We ran PBE+D3(BJ) on MoVS3Te (#156) and found that its maximum site-projected spin moment is 0.602 μ_B.